Simulation summary

| crystal | space group | method | minimum optical phonon frequency ω_min at the Γ point (imaginary modes negative) [1/cm] |
|---|---|---|---|
| Cd1 Hf1 O7 Si2 | #5 | SevenNet-0 (machine-learned potential) | 20.36 |
| Fe1 Ni2 Pt3 | #47 | PET-OMat-S (machine-learned potential) | 38.06 |